Simulation summary

## In2AsSb(11-20) slab (space group P3m1), film thickness 6.8 Å
HSEsol results
electron affinity: 4.16 eV